Relaxed structures from a DFT study of these cases:
- an O vacancy with added S near the interface of amorphous HfO2 on amorphous InGaZnO4
- an O vacancy near the interface of amorphous HfO2 on amorphous InGaZnO4

They can include metastable forms and reference structures, such as a clean host or a free molecule. Learned potentials proposed many of the starting structures, and made any amorphous part.

A periodic cell (Ga20Hf40In20O159SZn20, charge +2), relaxed in r2SCAN:
260
Lattice="11 0 0 0 11 0 0 0 26.3517" pbc="T T T"
O 7.878 1.052 0.035
O 6.066 8.421 0.111
In 1.715 9.309 0.292
O 5.16 0.122 0.501
O 4.408 5.736 0.452
Ga 0.854 4.355 0.741
O 3.45 8.272 0.701
In 9.502 2.196 0.906
O 10.362 5.613 0.93
Zn 5.252 2.07 1.018
O 0.188 7.981 1.135
O 7.637 9.805 1.519
Zn 6.984 7.529 1.618
O 7.186 5.452 1.67
In 4.848 9.594 1.859
In 9.697 9.591 1.888
O 0.739 10.317 1.874
In 1.882 1.063 1.962
O 0.757 2.868 2.008
O 1.848 5.396 1.983
Zn 7.274 0.617 2.072
O 3.669 2.175 2.209
O 6.654 2.452 2.341
Ga 8.979 5.536 2.288
In 3.641 6.616 2.266
O 8.789 7.489 2.32
Ga 0.645 6.786 2.486
O 9.26 0.872 2.646
O 9.221 3.684 2.672
O 5.371 7.772 2.798
Zn 2.944 3.788 2.914
Zn 6.191 4.238 2.874
O 3.202 10.46 2.86
O 1.977 7.852 3.135
O 5.858 10.889 3.406
O 4.51 4.898 3.46
Ga 1.605 9.634 3.609
Zn 4.236 0.96 3.731
O 10.46 5.957 3.669
In 0.102 3.872 3.814
Zn 8.139 2.472 3.867
O 10.343 9.325 3.948
O 1.231 0.646 4.115
O 7.675 6.011 4.515
In 9.133 7.638 4.537
In 10.195 0.415 4.608
O 1.998 4.035 4.599
In 5.802 7.219 4.774
O 3.681 6.842 4.942
Ga 6.842 10.41 4.859
O 6.763 3.294 5.031
O 7.302 8.683 4.999
O 8.169 0.712 5.236
O 10.208 2.654 5.213
O 3.738 1.765 5.4
O 2.068 9.454 5.461
In 3.66 4.826 5.563
Ga 7.271 4.834 5.877
In 2.03 0.657 6.112
Zn 5.424 2.192 6.075
Ga 3.005 8.024 6.133
O 5.976 0.109 6.346
O 5.647 5.627 6.318
O 9.927 7.557 6.486
O 10.973 10.773 6.501
O 4.763 8.485 6.722
Zn 0.408 8.828 6.775
Ga 10.641 3.08 6.957
Ga 7.731 1.007 7.094
O 0.081 4.793 7.438
O 8.344 4.923 7.38
O 1.834 7.452 7.416
Ga 4.882 10.155 7.486
O 1.005 1.955 7.638
O 3.29 4.517 7.592
Ga 9.772 6.125 7.575
O 6.451 2.278 7.709
Zn 5.55 6.973 7.734
O 3.156 10.761 7.725
O 9.189 2.192 7.763
Zn 1.749 5.63 8.091
O 8.455 10.627 8.086
In 10.406 0.419 8.427
O 7.199 7.277 8.686
O 0.612 9.571 8.846
In 7.803 3.494 8.903
O 5.746 10.414 9.072
Zn 1.996 2.305 9.22
Ga 4.19 4.543 9.275
O 4.512 6.45 9.274
O 10.27 6.71 9.316
In 7.571 9.197 9.251
Ga 2.39 10.031 9.266
Zn 5.492 1.416 9.443
O 3.917 2.698 9.594
O 6.099 4.484 10.037
O 3.642 8.916 10.005
O 2.405 5.404 10.145
Ga 10.909 8.362 10.064
O 7.19 1.967 10.244
O 2.176 0.494 10.32
O 10.138 0.958 10.392
In 6.331 6.603 10.542
Ga 3.153 7.157 10.542
O 9.046 3.988 10.553
O 9.284 9.059 10.605
Ga 9.645 5.71 10.74
O 1.31 2.786 11.009
O 1.387 7.898 11.082
O 6.509 8.769 11.106
Ga 4.942 9.865 11.08
O 5.083 0.694 11.32
In 8.347 0.662 11.297
Zn 0.655 0.581 11.559
In 3.406 1.843 11.613
O 8.196 6.437 11.602
Zn 6.781 3.346 11.668
Ga 1.701 4.448 11.679
O 10.967 5.248 11.936
O 4.552 6.751 11.9
O 3.47 3.912 12.219
In 9.928 3.246 12.397
In 8.552 8.455 12.533
O 0.311 9.943 12.585
O 7.989 2.213 12.816
O 4.254 9.418 12.756
Ga 4.481 5.225 12.883
Ga 1.055 8.309 12.958
O 8.115 10.527 12.981
O 10.736 1.519 13.178
O 6.228 4.551 13.153
O 2.657 1.006 13.372
O 10.367 7.508 13.405
Zn 5.527 8.214 13.423
O 1.981 6.666 13.453
O 1.085 3.925 13.612
Zn 7.811 5.768 13.582
O 7.223 7.563 13.844
Zn 10.258 10.681 13.946
O 9.334 4.569 14.055
Zn 3.295 10.299 14.13
Hf 0.155 5.746 14.162
Hf 1.351 2.093 14.422
Hf 7.458 1.008 14.493
O 4.255 5.46 14.735
O 1.895 8.857 14.74
O 5.654 2.253 14.756
Hf 2.981 7.087 15.246
Hf 5.69 4.17 15.319
O 4.697 8.184 15.255
O 8.969 10.907 15.371
O 0.696 0.323 15.546
O 6.098 10.904 15.502
O 8.329 2.387 15.742
O 2.752 2.529 15.827
O 1.552 5.687 15.821
O 10.986 2.785 15.901
O 7.27 5.26 15.926
O 10.075 6.029 15.973
O 3.576 10.616 16.104
Hf 9.204 4.202 16.23
Hf 4.537 1.405 16.335
Hf 9.964 1.148 16.595
Hf 5.546 9.351 16.643
Hf 1.343 9.723 16.689
O 7.441 8.517 16.769
O 5.014 3.513 17.017
O 2.473 7.819 17.135
O 10.863 8.277 17.052
Hf 1.743 3.319 17.473
Hf 0.552 6.391 17.48
Hf 6.99 6.684 17.481
O 10.823 4.332 17.609
O 5.178 7.321 17.723
O 10.555 10.629 17.811
O 5.742 1.113 17.922
Hf 9.135 8.94 18.029
O 8.304 4.44 18.191
O 9.375 1.975 18.341
O 3.329 2.078 18.255
O 2.269 10.204 18.345
O 2.095 5.084 18.471
O 5.103 9.663 18.637
O 8.027 10.527 18.569
O 0.931 2.11 18.789
O 8.374 7.235 18.862
Hf 5.168 2.784 19.03
S 6.857 4.734 19.01
Hf 3.511 8.294 18.971
Hf 10.133 3.677 19.436
O 10.683 5.986 19.386
O 1.528 7.79 19.58
Hf 9.722 0.401 19.696
Hf 2.552 0.726 19.673
Hf 6.359 0.049 19.789
O 10.011 9.095 19.901
O 6.848 2.132 20.093
O 3.805 6.708 20.222
O 4.537 1.127 20.333
Hf 1.59 5.836 20.368
O 0.65 0.134 20.637
O 3.099 9.697 20.6
O 8.895 4.594 20.729
O 9.845 2.107 20.84
O 4.637 3.823 20.75
O 0.654 4.024 20.796
Hf 9.332 6.58 20.91
O 8.162 0.076 20.966
Hf 0.778 9.086 21.048
O 2.391 2.016 21.344
O 5.981 9.831 21.467
Hf 7.354 3.473 21.565
O 0.184 7.041 21.721
O 7.934 7.791 21.729
Hf 0.519 2.213 21.914
Hf 4.505 5.656 21.871
O 6.519 5.251 22.141
O 2.415 5.767 22.197
Hf 4.152 2.273 22.347
Hf 4.148 9.327 22.367
Hf 7.97 9.708 22.395
O 2.092 8.657 22.621
O 10.115 9.509 22.572
O 6.146 2.357 22.84
O 4.044 0.244 22.888
O 9.03 5.797 22.901
O 4.983 7.421 22.898
O 8.569 3.027 23.171
O 4.111 4.194 23.261
O 0.686 0.777 23.481
Hf 7.281 6.718 23.489
Hf 1.479 6.967 23.538
O 0.366 3.348 23.558
O 8.534 0.09 24
O 7.233 8.712 24.078
O 3.25 2.08 24.323
Hf 9.673 4.388 24.311
Hf 10.422 10.405 24.392
O 6.117 0.302 24.584
Hf 7.303 2.001 24.559
O 3.965 9.289 24.559
O 0.067 6 24.656
O 2.961 6.362 24.732
O 5.85 5.876 24.793
O 0.611 8.613 24.922
Hf 4.124 0.27 24.975
Hf 1.194 2.045 25.057
Hf 3.997 4.357 25.263
O 8.428 6.314 25.287
Hf 4.574 7.444 25.382
O 8.245 3.58 25.607
O 5.56 3.064 25.708
Hf 7.294 10.026 25.779
O 10.768 0.8 25.918
O 10.732 3.357 25.944
Hf 10.107 7.251 25.909
O 9.286 9.233 25.881
O 2.263 3.687 26.046
O 2.365 0.386 26.166
Zn 6.942 4.947 26.175

A periodic cell (Ga20Hf40In20O159SZn20, charge +2), relaxed in r2SCAN:
260
Lattice="11 0 0 0 11 0 0 0 26.3517" pbc="T T T"
O 7.867 0.99 0.063
O 6.002 8.343 0.068
In 1.674 9.279 0.262
O 5.174 0.029 0.447
O 4.264 5.696 0.438
Ga 0.837 4.292 0.746
O 3.398 8.252 0.688
O 10.3 5.512 0.798
In 9.511 2.104 0.935
Zn 5.239 1.97 1.026
O 0.183 7.909 1.123
Zn 6.954 7.439 1.546
O 7.555 9.732 1.542
O 7.145 5.365 1.679
In 4.843 9.534 1.843
In 1.868 1.009 1.936
In 9.653 9.543 1.873
O 0.726 10.263 1.861
O 0.735 2.806 2.007
O 1.788 5.342 2.007
Zn 7.258 0.553 2.108
O 3.647 2.117 2.199
Ga 8.965 5.466 2.216
O 8.768 7.415 2.247
In 3.605 6.562 2.274
O 6.628 2.376 2.373
Ga 0.638 6.768 2.502
O 9.256 0.771 2.636
O 9.209 3.617 2.65
O 5.35 7.702 2.768
O 3.194 10.418 2.833
Zn 2.933 3.721 2.93
Zn 6.18 4.165 2.935
O 1.973 7.811 3.151
O 5.824 10.828 3.421
O 4.482 4.845 3.465
O 10.422 5.904 3.612
Ga 1.609 9.601 3.594
Zn 4.217 0.909 3.732
In 0.091 3.833 3.804
Zn 8.134 2.437 3.89
O 10.311 9.261 3.924
O 1.218 0.597 4.098
O 7.654 5.973 4.511
In 9.107 7.579 4.506
In 10.185 0.352 4.604
O 1.979 3.99 4.606
In 5.789 7.183 4.754
O 3.672 6.811 4.939
Ga 6.827 10.37 4.866
O 6.742 3.28 5.024
O 7.291 8.644 4.984
O 8.157 0.686 5.22
O 10.186 2.619 5.2
O 3.73 1.729 5.395
O 2.062 9.424 5.446
In 3.643 4.798 5.566
Ga 7.259 4.812 5.891
In 2.018 0.618 6.1
Zn 5.413 2.158 6.084
Ga 3.002 7.999 6.13
O 5.637 5.607 6.319
O 5.978 0.085 6.353
O 9.927 7.511 6.453
O 10.961 10.74 6.496
O 4.761 8.464 6.711
Zn 0.392 8.795 6.766
Ga 10.642 3.053 6.943
Ga 7.74 0.984 7.088
O 0.083 4.764 7.426
O 8.346 4.897 7.38
O 1.827 7.428 7.407
Ga 4.876 10.13 7.488
O 1.003 1.921 7.619
O 3.285 4.489 7.589
Ga 9.776 6.099 7.57
O 6.469 2.26 7.702
Zn 5.568 6.966 7.726
O 3.149 10.732 7.71
O 9.197 2.167 7.76
Zn 1.746 5.609 8.099
O 8.466 10.6 8.069
In 10.408 0.4 8.441
O 7.219 7.267 8.677
O 0.606 9.553 8.831
In 7.825 3.472 8.918
O 5.755 10.403 9.064
Zn 2.042 2.271 9.171
Ga 4.216 4.525 9.264
O 4.543 6.424 9.264
O 10.286 6.692 9.308
In 7.59 9.184 9.253
Ga 2.385 9.998 9.256
Zn 5.528 1.405 9.429
O 3.951 2.673 9.552
O 6.126 4.458 10.026
O 3.67 8.893 9.952
O 2.418 5.404 10.116
Ga 10.921 8.343 10.061
O 2.197 0.467 10.3
O 7.218 1.949 10.262
O 10.124 0.943 10.413
O 9.088 3.97 10.549
In 6.367 6.577 10.536
Ga 3.182 7.146 10.526
O 9.301 9.05 10.61
Ga 9.678 5.695 10.748
O 1.367 2.755 10.969
Ga 4.952 9.866 11.031
O 1.422 7.924 11.063
O 6.522 8.773 11.096
In 8.34 0.631 11.346
O 5.118 0.69 11.31
Zn 0.681 0.634 11.553
In 3.434 1.836 11.575
Ga 1.74 4.417 11.638
O 8.224 6.42 11.599
Zn 6.757 3.296 11.693
O 0.03 5.235 11.909
O 4.587 6.747 11.881
O 3.536 3.92 12.134
In 9.891 3.234 12.408
In 8.595 8.431 12.542
O 0.357 9.999 12.592
O 4.231 9.425 12.699
O 7.97 2.162 12.869
Ga 4.511 5.22 12.877
Ga 1.113 8.368 12.94
O 6.232 4.507 13.149
O 8.177 10.505 13.052
O 10.807 1.581 13.209
O 10.434 7.525 13.344
Zn 5.526 8.219 13.34
O 2.719 1.053 13.364
O 2.056 6.739 13.449
O 1.229 3.969 13.592
Zn 7.796 5.76 13.627
O 7.212 7.578 13.804
Zn 10.266 10.733 13.934
O 9.423 4.612 13.984
Hf 0.257 5.777 14.097
Zn 3.386 10.343 14.117
Hf 1.461 2.162 14.433
Hf 7.471 0.974 14.606
O 4.302 5.516 14.713
O 1.931 8.897 14.739
O 5.7 2.244 14.957
Hf 3.059 7.152 15.248
O 4.713 8.312 15.196
Hf 5.696 4.207 15.38
O 9.024 10.879 15.45
O 0.723 0.382 15.542
O 8.451 2.376 15.707
O 7.368 5.25 15.716
O 6.143 10.855 15.702
O 1.683 5.715 15.825
O 2.877 2.647 15.853
O 0.086 2.848 15.886
O 10.213 6.08 15.899
O 3.447 10.76 16.061
Hf 9.336 4.238 16.15
Hf 4.564 1.363 16.488
Hf 10.043 1.209 16.574
Hf 1.458 9.816 16.622
O 7.647 8.292 16.687
Hf 5.792 9.076 16.684
O 10.93 8.385 17.029
O 5.238 3.852 17.227
O 2.541 7.918 17.162
Hf 0.655 6.496 17.402
Hf 1.827 3.422 17.483
Hf 7.226 6.387 17.544
O 5.418 7.12 17.516
O 10.974 4.393 17.596
O 8.457 4.693 17.917
Hf 9.167 9.034 17.928
O 10.5 10.723 17.893
O 5.78 1.291 18.076
O 9.357 2.099 18.282
O 3.423 2.22 18.29
O 2.274 10.351 18.355
O 2.156 5.225 18.555
O 5.146 9.68 18.566
O 7.969 10.543 18.562
O 0.999 2.1 18.69
O 8.358 7.382 18.866
Hf 3.372 8.632 19.103
Hf 5.191 3.06 19.171
O 10.636 6.118 19.224
Hf 9.897 3.896 19.277
Hf 9.573 0.568 19.654
Hf 2.478 0.934 19.697
O 1.531 7.86 19.673
Hf 6.281 0.134 19.775
S 5.978 5.559 19.775
O 9.941 8.996 19.921
O 6.877 2.513 20.142
O 4.56 1.253 20.399
Hf 1.343 5.809 20.351
O 0.408 0.278 20.631
O 8.808 4.932 20.632
Hf 9.271 6.933 20.617
O 0.479 4.045 20.713
O 4.026 7.644 20.734
O 2.886 9.995 20.653
O 9.583 2.358 20.797
O 4.122 3.813 20.785
O 8.061 0.171 20.975
Hf 0.698 9.217 21.082
O 6.406 5.16 21.396
O 5.961 9.814 21.447
O 2.255 2.001 21.459
Hf 7.777 3.436 21.73
O 0.041 7.05 21.694
Hf 4.376 5.765 21.767
Hf 0.349 2.261 21.917
O 7.971 7.693 21.936
O 2.363 5.891 22.063
Hf 4.159 2.337 22.318
Hf 4.105 9.23 22.289
Hf 7.899 9.714 22.406
O 10.065 9.542 22.55
O 1.992 8.69 22.608
O 4.034 0.22 22.834
O 6.256 2.529 22.874
O 5.075 7.282 23.085
O 4.172 4.299 23.239
O 8.238 5.062 23.175
O 8.902 2.612 23.306
O 0.582 0.796 23.462
Hf 1.349 7.002 23.493
O 0.464 3.4 23.555
Hf 7.141 6.732 23.661
O 8.476 0.025 24.021
O 7.192 8.764 24.095
O 3.292 2.115 24.31
Hf 9.673 4.241 24.387
Hf 10.366 10.396 24.411
O 6.095 0.309 24.549
O 10.799 6.038 24.452
O 3.943 9.227 24.477
Hf 7.346 1.923 24.568
O 2.805 6.379 24.686
Hf 4.108 0.213 24.88
O 5.774 5.742 24.875
O 0.54 8.582 24.901
Hf 1.213 1.996 25.03
Hf 3.988 4.277 25.232
O 8.271 6.543 25.375
Hf 4.461 7.366 25.387
O 8.219 3.524 25.65
O 5.535 3.041 25.778
Hf 7.216 9.995 25.808
O 10.79 0.728 25.933
O 10.73 3.232 25.948
Hf 10.037 7.241 25.91
O 9.259 9.25 25.94
O 2.224 3.653 26.031
O 2.365 0.352 26.102
Zn 6.832 4.771 26.227

A periodic cell (Ga20Hf40In20O159SZn20, charge +2), relaxed in r2SCAN:
260
Lattice="11 0 0 0 11 0 0 0 26.3517" pbc="T T T"
O 7.867 1.031 0.038
O 6.071 8.391 0.1
In 1.723 9.287 0.283
O 4.304 5.68 0.426
O 5.151 0.084 0.495
Ga 0.873 4.339 0.726
O 3.445 8.242 0.715
In 9.5 2.192 0.898
O 10.373 5.587 0.913
Zn 5.234 2.047 1.004
O 0.228 7.945 1.13
O 7.615 9.787 1.535
Zn 6.983 7.496 1.613
O 7.172 5.424 1.697
In 1.865 1.039 1.944
In 4.85 9.567 1.872
In 9.688 9.582 1.88
O 0.731 10.291 1.861
O 0.746 2.843 1.979
O 1.838 5.357 2.002
Zn 7.269 0.606 2.082
O 3.654 2.147 2.189
O 6.644 2.436 2.318
Ga 8.984 5.515 2.262
In 3.633 6.579 2.27
O 8.8 7.469 2.283
Ga 0.649 6.759 2.496
O 9.262 0.851 2.632
O 9.22 3.663 2.652
O 5.368 7.738 2.79
O 3.191 10.437 2.846
Zn 2.949 3.753 2.92
Zn 6.203 4.204 2.944
O 1.975 7.825 3.151
O 5.843 10.874 3.405
O 4.5 4.871 3.465
Ga 1.597 9.612 3.6
Zn 4.218 0.938 3.721
O 10.445 5.934 3.658
In 0.104 3.851 3.794
Zn 8.157 2.457 3.869
O 10.338 9.305 3.935
O 1.223 0.633 4.098
O 7.668 6.01 4.517
In 9.131 7.62 4.526
In 10.19 0.396 4.602
O 1.99 4.006 4.597
In 5.798 7.216 4.778
O 3.679 6.83 4.937
Ga 6.837 10.403 4.854
O 6.755 3.305 4.993
O 7.304 8.678 4.977
O 8.162 0.713 5.22
O 10.19 2.648 5.195
O 3.733 1.755 5.384
O 2.061 9.446 5.449
In 3.648 4.817 5.561
Ga 7.267 4.83 5.878
In 2.022 0.647 6.098
Zn 5.419 2.185 6.06
Ga 2.999 8.016 6.123
O 5.972 0.108 6.335
O 5.642 5.618 6.317
O 9.924 7.546 6.476
O 10.963 10.766 6.492
O 4.764 8.481 6.701
Zn 0.4 8.82 6.773
Ga 10.635 3.076 6.941
Ga 7.731 1.006 7.086
O 0.077 4.787 7.425
O 8.343 4.915 7.374
O 1.831 7.444 7.406
Ga 4.875 10.152 7.473
O 1 1.948 7.612
O 3.281 4.504 7.581
Ga 9.769 6.119 7.574
O 6.457 2.286 7.682
Zn 5.551 6.974 7.728
O 3.146 10.749 7.706
O 9.188 2.19 7.756
Zn 1.743 5.623 8.09
O 8.453 10.62 8.063
In 10.4 0.415 8.428
O 7.198 7.281 8.678
O 0.6 9.562 8.827
In 7.801 3.493 8.9
O 5.742 10.422 9.052
Zn 2.013 2.292 9.181
In 7.564 9.203 9.243
Ga 4.197 4.543 9.259
O 4.508 6.45 9.257
O 10.257 6.699 9.317
Ga 2.378 10.021 9.252
Zn 5.492 1.412 9.431
O 3.928 2.692 9.567
O 6.097 4.488 10.012
O 3.643 8.915 9.982
O 2.4 5.405 10.117
Ga 10.9 8.355 10.053
O 7.18 1.97 10.237
O 2.168 0.487 10.293
O 10.116 0.955 10.393
In 6.327 6.607 10.539
Ga 3.149 7.157 10.525
O 9.015 3.991 10.573
O 9.279 9.062 10.591
Ga 9.628 5.713 10.756
O 1.328 2.77 10.97
O 1.389 7.911 11.062
O 6.497 8.783 11.089
Ga 4.926 9.864 11.069
O 5.076 0.689 11.312
In 8.325 0.667 11.309
Zn 0.654 0.62 11.551
In 3.402 1.851 11.584
Ga 1.695 4.432 11.638
O 8.18 6.448 11.609
Zn 6.772 3.356 11.66
O 10.982 5.242 11.909
O 4.546 6.764 11.876
O 3.47 3.924 12.183
In 9.874 3.254 12.425
In 8.558 8.458 12.519
O 0.318 9.971 12.574
O 4.222 9.42 12.746
O 7.941 2.194 12.837
Ga 4.461 5.244 12.867
Ga 1.061 8.332 12.94
O 8.1 10.525 12.989
O 6.205 4.551 13.127
O 10.735 1.55 13.189
O 2.634 1.029 13.335
O 2.006 6.701 13.44
O 10.38 7.514 13.359
Zn 5.512 8.254 13.433
O 1.11 3.927 13.596
Zn 7.772 5.813 13.658
O 7.209 7.629 13.837
Zn 10.235 10.7 13.922
O 9.342 4.617 14.001
Hf 0.199 5.757 14.116
Zn 3.276 10.324 14.107
Hf 1.372 2.116 14.429
Hf 7.417 0.982 14.53
O 4.267 5.5 14.715
O 1.875 8.862 14.743
O 5.626 2.218 14.838
Hf 5.684 4.183 15.288
Hf 3.004 7.13 15.252
O 4.713 8.24 15.294
O 8.946 10.882 15.372
O 0.656 0.327 15.532
O 6.081 10.846 15.621
O 8.36 2.374 15.698
O 2.8 2.6 15.824
O 7.27 5.295 15.778
O 1.624 5.683 15.804
O 0.019 2.792 15.915
O 10.165 6.035 15.919
O 3.385 10.739 16.037
Hf 9.231 4.232 16.184
Hf 4.508 1.331 16.378
Hf 9.957 1.147 16.555
Hf 5.804 9.134 16.711
Hf 1.367 9.752 16.672
O 7.573 8.193 16.815
O 5.183 3.748 17.114
O 2.468 7.848 17.145
O 10.863 8.296 17.102
Hf 0.603 6.412 17.422
Hf 1.748 3.341 17.469
O 10.889 4.346 17.621
Hf 7.035 6.366 17.688
O 5.231 7.331 17.798
O 10.489 10.641 17.845
O 8.358 4.667 17.945
O 5.82 1.242 17.954
Hf 9.139 8.857 18.107
O 3.408 2.14 18.231
O 9.33 2.033 18.286
O 2.281 10.252 18.346
O 2.087 5.138 18.509
O 5.144 9.8 18.572
O 7.987 10.456 18.57
O 0.984 2.026 18.718
Hf 5.255 2.871 18.974
Hf 3.566 8.477 19.019
O 8.239 7.222 19.051
Hf 9.857 3.826 19.308
O 10.618 6.106 19.325
Hf 9.694 0.496 19.648
Hf 2.515 0.83 19.663
O 1.683 7.78 19.696
Hf 6.382 0.129 19.795
S 6.032 5.136 19.789
O 10.02 8.942 19.959
O 6.864 2.271 20.121
O 4.401 4.633 20.113
Hf 1.426 5.783 20.349
O 4.533 1.344 20.388
O 0.547 0.208 20.63
O 8.618 4.795 20.559
O 3.012 9.929 20.617
O 0.438 4.068 20.735
O 4.254 7.594 20.708
O 9.694 2.245 20.781
O 8.18 0.101 20.943
Hf 9.291 6.713 20.903
Hf 0.808 9.129 21.049
O 2.337 2.138 21.349
O 5.988 9.934 21.475
Hf 7.465 3.486 21.674
O 0.181 7.046 21.744
O 7.869 7.796 21.811
Hf 0.416 2.273 21.863
O 2.505 5.912 22.029
Hf 4.584 5.863 21.951
Hf 4.161 9.214 22.272
Hf 4.111 2.124 22.426
Hf 7.949 9.736 22.414
O 6.488 5.125 22.459
O 2.093 8.682 22.61
O 10.097 9.518 22.574
O 6.129 2.337 22.811
O 3.985 0.167 22.895
O 9.029 5.724 22.87
O 4.08 4.154 23.097
O 5.117 7.443 23.14
O 8.626 2.957 23.242
O 0.635 0.812 23.44
O 0.377 3.383 23.523
Hf 1.476 6.98 23.494
Hf 7.316 6.692 23.591
O 8.531 0.107 24.005
O 7.342 8.722 24.131
O 3.282 2.053 24.359
Hf 9.674 4.411 24.357
Hf 10.413 10.412 24.384
O 6.104 0.27 24.576
Hf 7.285 1.975 24.583
O 3 6.292 24.601
O 3.924 9.223 24.558
O 0.097 6.003 24.652
O 5.875 5.836 24.909
O 0.62 8.599 24.898
Hf 4.108 0.167 24.984
Hf 1.178 2.043 25.02
Hf 3.981 4.324 25.159
O 8.488 6.267 25.295
Hf 4.568 7.391 25.415
O 8.246 3.552 25.643
O 5.563 3.056 25.694
Hf 7.293 10.008 25.798
O 10.769 0.809 25.903
O 10.743 3.346 25.923
Hf 10.141 7.255 25.915
O 9.32 9.248 25.924
O 2.256 3.69 25.989
O 2.347 0.355 26.146
Zn 6.871 4.813 26.25
